1. V3Te2Se (Pmma): r2SCAN+rVV10 mean atomic volume 21.1 A^3/atom
2. Nb5CrO6 (I4/mmm): r2SCAN mean atomic volume 12.1 A^3/atom
3. Ta3LiK2O9 (Pbam): r2SCAN calculated lowest direct bandgap 2.61 eV
4. Fe5V12B2 (Cmmm): r2SCAN mean atomic volume 12.1 A^3/atom